Simulation summary

DFT (r2SCAN) gives CoCuLa2O6 in P2_1/c a net spin moment of 0.00 μB per atom. r2SCANh gives CaLa15ThIr15O48 in P1 a net spin moment of 0.00 μB per atom. DFT (r2SCAN) gives Lu2InSi2 in P4/mbm a net spin moment of 0.00 μB per atom. vdW-DF-cx predicts that TaSeO3F3 in P3 has a net spin moment of 0.00 μB per atom. DFT (PBEsol) gives Li2ZnTi3O8 in P213 a net spin moment of 0.00 μB per atom. DFT (r2SCAN) gives Ga4BeMg4 in C2/m a net spin moment of 0.00 μB per atom. DFT (r2SCAN) predicts that AlRuFe2ZrSc in Cmc2_1 has a net spin moment of 0.00 μB per atom. DFT (r2SCAN) gives Yb3LuNiCu3Sn4 in Pmc21 (remark: the magnetic order is undecided) a net spin moment of 0.00 μB per atom. DFT (r2SCAN) gives Cs3PS4 in Pnma a net spin moment of 0.00 μB per atom. DFT (r2SCAN) predicts that Au5Ti4C3 in P-3m1 has a net spin moment of 0.00 μB per atom. DFT (r2SCAN) gives Bi2Si2O7 in Aea2 a net spin moment of 0.00 μB per atom. OFR2 gives RhNi7As7Se8S in P1 a net spin moment of 0.00 μB per atom. DFT (r2SCAN) gives CuSc16Ti14N28 in P2/m a net spin moment of 0.00 μB per atom. DFT (r2SCAN) predicts that Pt4IrCo4 in C2/m has a net spin moment of 1.16 μB per atom. HSE06+D3 predicts that YSbO2S in Pnma has a net spin moment of 0.00 μB per atom. DFT (r2SCAN) predicts that Mg6SiO8 in Fm-3m has a net spin moment of 0.00 μB per atom.